Simulation summary

According to r²SCAN, Sr2Ni3IrGe4 (P-4m2, #115) has a mean Bader charge on strontium atoms of 1.36 e, a mean Bader charge on nickel atoms of -0.35 e, a mean Bader charge on iridium atoms of -0.99 e and a mean Bader charge on germanium atoms of -0.17 e.